Calculations on LaPdO3 (Pnma) (r2SCAN structure, axes c < a < b) with LAK + Boltzmann transport with a constant mean free path (remark: the same calculation in r2SCAN missed its lab check; the mean Hall coefficient's sign depends on the scattering that is assumed; so anisotropic that a polycrystal's value can lie far from the mean) yield an ordinary weak-field Hall coefficient at 295 K (negative if electron-like) (field along a) of -2.04 ×10⁻¹⁰ m³/C, an ordinary weak-field Hall coefficient at 295 K (negative if electron-like) (field along b) of 2.11 ×10⁻¹⁰ m³/C, an ordinary weak-field Hall coefficient at 295 K (negative if electron-like) (field along c) of -1.69 ×10⁻¹⁰ m³/C and an ordinary weak-field Hall coefficient at 295 K (negative if electron-like) (averaged over directions) of -0.541 ×10⁻¹⁰ m³/C. With r2SCAN + SOC + Boltzmann transport with a constant relaxation time, we obtain for PdSc2 (Fd-3m, #227) (after r2SCAN structural relaxation) (remark: the same calculation in r2SCAN missed its lab check on Hall coefficients for a constant mean free path; it has a gap, or nearly one, in some functional, so may be no metal) an ordinary weak-field Hall coefficient at 295 K (negative if electron-like) of 13.5 ×10⁻¹⁰ m³/C. With HSE06 + Boltzmann transport with a constant mean free path, we obtain for InPd2 (Pnma, #62) (r2SCAN-optimized geometry with lattice parameters b < a < c) (remark: the same calculation in r2SCAN missed its lab check; the mean Hall coefficient's sign depends on the scattering that is assumed; so anisotropic that a polycrystal's value can lie far from the mean) an ordinary weak-field Hall coefficient at 295 K (negative if electron-like) (field along a) of 0.951 ×10⁻¹⁰ m³/C, an ordinary weak-field Hall coefficient at 295 K (negative if electron-like) (field along b) of -2.84 ×10⁻¹⁰ m³/C, an ordinary weak-field Hall coefficient at 295 K (negative if electron-like) (field along c) of 1.40 ×10⁻¹⁰ m³/C and an ordinary weak-field Hall coefficient at 295 K (negative if electron-like) (averaged over directions) of -0.162 ×10⁻¹⁰ m³/C. With HSE06 + Boltzmann transport with a constant relaxation time, we obtain for HfSiSe (P4/nmm, #129) (after r2SCAN structural relaxation) (remark: the same calculation in r2SCAN missed its lab check on Hall coefficients for a constant mean free path; so anisotropic that a polycrystal's value can lie far from the mean) an ordinary weak-field Hall coefficient at 295 K (negative if electron-like) (field along a) of -13.6 ×10⁻¹⁰ m³/C, an ordinary weak-field Hall coefficient at 295 K (negative if electron-like) (field along c) of 3.21 ×10⁻¹⁰ m³/C and an ordinary weak-field Hall coefficient at 295 K (negative if electron-like) (averaged over directions) of -7.97 ×10⁻¹⁰ m³/C.